Simulation summary

compound  symmetry  case  method  result
strontium metasilicate (SrSiO3)  Pm-3m  -  LC-ωPBE  median ħω of optical transitions 20.29 eV
CdHgSSe  R3m  1 + 1 superlattice  PET-OMAD-S (machine-learned potential)  volume per atom 21 A^3/atom